gas-phase reaction TaCl4(dmae) → TaCl4 + dmae, dmae: 2-dimethylaminoethoxo | a collision-limit estimate on r²SCAN-D4//PBE0-D3(BJ) (remark: not checked against measurements) | log10 of an upper bound on the high-pressure rate constant in s⁻¹ (200 °C): -26.3 | log10 of an upper bound on the high-pressure rate constant in s⁻¹ (300 °C): -18.0 | log10 of an upper bound on the high-pressure rate constant in s⁻¹ (400 °C): -12.2
4H-carborundum, pair made of a Ti substitutional on Si and a C interstitial (Ti<sub>Si</sub>–C<sub>i</sub>), 4H polytype, charge +2, Cs symmetry, local vibrational mode: the highest of 2, mainly a stretch of C-C | RPBE at r²SCAN's lattice | harmonic wavenumber: 1643 cm-1
sapphire (aluminium oxide), pair made of a Ge substitutional on Al and an Al vacancy (GeAl–VAl), charge -2, atom: O with 3 Al at 1.76 to 1.84 Å, 2.1 Å from the defect | HSE06 ΔSCF on r²SCAN geometries (remark: such values missed their lab check) | core-level O 1s binding-energy shift (relative to the perfect crystal): -1.67 eV
hydrogen interstitial in the subsurface region of Rh(110), 1.6 H/nm², most stable site at a depth of 2.15–4.3 Å | BEEF-vdW on rescaled rev-vdW-DF2 geometries (remark: the same calculation in rev-vdW-DF2 missed its lab check on pure metals) | absorption energy (H taken from gaseous ½ H2, negative if exothermic): 0.48 eV | energy relative to H on the surface: 0.69 eV
gas-phase reaction Bi(NEt2)3 → Bi(NHEt)(NEt2)2 + C2H4 | r²SCAN-D4//PBE0-D3(BJ) (remark: not checked against measurements) | reaction enthalpy at 298 K: 78.5 kJ/mol
a-In–Ga–Zn–O with cation ratio In:Ga:Zn = 1:2:1, O atom (bonded to 1 In and 3 Zn; 2.46 Å from the defect) at an O vacancy holding two H (charge +2; as one H on metal and a hydroxyl; the missing O was bonded to 1 In, 2 Ga and 1 Zn; nearest metals Ga at 1.7 Å, Ga at 2.2 Å, In at 2.4 Å, Zn at 2.5 Å and Zn at 3.6 Å) | r2SCAN (remark: such values missed their lab check; a learned potential made the glass) | quadrupole coupling C_Q of ¹⁷O: 1.47 MHz | field-gradient asymmetry η: 0.79
regular O atom near the a-HfO<sub>2</sub>/a-In<sub>3</sub>GaZn<sub>2</sub>O<sub>8</sub> interface, 0.5 Å into the amorphous In3GaZn2O8 from interface 1, total charge +1, reaction: O-H → H on another O, sought towards the channel's middle | HSE06 (remark: one path at one site in one model; the reactants have a lower arrangement; not checked against measurements) | forward barrier: 0.19 eV | reaction energy (final less initial state): -0.49 eV
Co at the Rh(111)/TiN(111) coincidence interface with Ti-terminated TiN, Γ = 1/1.00 atoms/nm², 16:13 interface supercell, twisted by 13.9°, TiN lattice strained -0.4% and -0.4% | r2SCAN (remark: not checked against measurements; an idealized interface, with no sites tried inside the TiN) | segregation energy from a substitutional site in bulk Rh (negative if bound) (most stable site): -0.02 eV